Simulation summary

formula  symmetry  system  theory  average volume per atom [Å³ per atom]
NiPdGe2 (nickel palladium germanide)  Pmn21  superlattice period 2 + 2  PBEsol  14.9
AgCoEuBaAs2  Pmm2  superlattice period 1 + 1  PBEsol  23.3